{"compound": "TaIr", "space_group": "Pmma", "method": "HSE06", "remark": "not checked against measurements; the lattice has imaginary phonons at 295 K in one or more functionals", "ballistic conductance per area (across the (111) plane) [×10¹⁵ S/m²]": 0.952, "ballistic conductance per area (mean over all planes) [×10¹⁵ S/m²]": 0.826}
{"compound": "ZrPtGa", "space_group": "P-62m", "method": "r2SCAN with spin–orbit coupling", "remark": "not checked against measurements; the lattice has imaginary phonons at 295 K in one or more functionals", "ballistic conductance per area (across the (0001) plane) [×10¹⁵ S/m²]": 0.528, "ballistic conductance per area (across the (10-10) plane) [×10¹⁵ S/m²]": 0.0559, "ballistic conductance per area (across the (11-20) plane) [×10¹⁵ S/m²]": 0.0558, "ballistic conductance per area (across the (10-11) plane) [×10¹⁵ S/m²]": 0.456, "ballistic conductance per area (mean over all planes) [×10¹⁵ S/m²]": 0.269}